First-principles data

Q: What does HSE06 on r²SCAN geometries give for cubic BN (F-43m) containing 5.3×10²¹ cm⁻³ substitutional C on B sites (6.25% site fraction) (periodically repeated neutral impurity with 3m point symmetry, at the pure host's r2SCAN lattice constants, SOC not included) (remark: not checked against measurements; one dopant per cell can't show mixed charge states)?
A: The number of free charge carriers in the host bands per impurity atom is 0.00.

Task: estimate the TASK on r²SCAN+rVV10 geometries result for γ-InSe (R3m) with 2 % of the In atoms substituted by Sn, i.e. 3.4×10²⁰ Sn per cm³ (bulk layered crystal, periodic array of neutral dopants, site beside 3 Se and 1 In (in its layer's upper half, along z), at the undoped r2SCAN+rVV10 lattice, site symmetry m, no spin-orbit coupling) (remark: not checked against measurements; another form is close in energy, and other methods may prefer it; one dopant per cell can't show mixed charge states).
Answer: number of free charge carriers in the host bands per impurity atom 0.00

Q: What does HSE06 on r²SCAN geometries give for selenium-doped R3m InGaZnO₄ with a dopant concentration of 1.4×10²¹ cm⁻³ (11.1% of the gallium sites) (layered Ga/Zn ordering, periodically repeated neutral impurities of Cs symmetry, r2SCAN lattice of the pure host crystal, spin-orbit coupling not included) (remark: not checked against measurements; another form is close in energy, and other methods may prefer it; one dopant per cell can't show mixed charge states)?
A: The number of free charge carriers in the host bands per impurity atom is 0.00.

Q: What does r2SCAN give for antimony-doped R3m InGaZnO₄ with a dopant concentration of 1.4×10²¹ cm⁻³ (11.1% of the gallium sites) (layered Ga/Zn ordering, periodically repeated neutral impurities of Cs symmetry, r2SCAN lattice of the pure host crystal, spin-orbit coupling not included) (remark: not checked against measurements; another form is close in energy, and other methods may prefer it; one dopant per cell can't show mixed charge states)?
A: The number of free charge carriers in the host bands per impurity atom is 0.00.

Task: estimate the r2SCAN result for InGaZnO4 (R3m) with Lu on 11.1% of the Ga sites (1.4×10²¹ cm⁻³) (crystal with Ga and Zn in separate layers, periodic array of neutral dopants, at the undoped r2SCAN lattice, no spin-orbit coupling) (remark: not checked against measurements).
Answer: number of free charge carriers in the host bands per impurity atom 0.00

Q: What does r2SCAN give for Si3Ge (P-4m2) with Pb on 4.17% of the Si sites (1.5×10²¹ cm⁻³) (ordered alloy, periodic array of neutral dopants, site beside 2 Si and 2 Ge, at the undoped r2SCAN lattice, site symmetry mm2, no spin-orbit coupling) (remark: not checked against measurements; another form is close in energy, and other methods may prefer it)?
A: The number of free charge carriers in the host bands per impurity atom is 0.00.

Task: estimate the LAK on r²SCAN geometries result for GaN:F (P63mc, [F] = 1.2×10²¹ cm⁻³, 2.78% of N sites) (neutral dopant array, unrelaxed cell (undoped r2SCAN lattice), site symmetry m, SOC off) (remark: not checked against measurements; another form is close in energy, and other methods may prefer it; one dopant per cell can't show mixed charge states).
Answer: number of free charge carriers in the host bands per impurity atom 0.00

Task: estimate the TASK on r²SCAN+rVV10 geometries result for hexagonal 2H-MoS₂ (P63/mmc) with S sites 2.08% occupied by Te (7.7×10²⁰ dopants/cm³) (non-SOC calculation, bulk layered phase, ordered array of charge-neutral dopants, undoped lattice constants from r2SCAN+rVV10) (remark: not checked against measurements).
Answer: number of free charge carriers in the host bands per impurity atom 0.00